With r²SCAN, we obtain for O at the Σ5 (001) twist grain boundary in fcc Ir (one solute atom per 0.74 nm²) (remark: this method missed its lab check) a solute binding energy at the most stable site relative to a substitutional site in bulk Ir, negative if bound of -1.39 eV.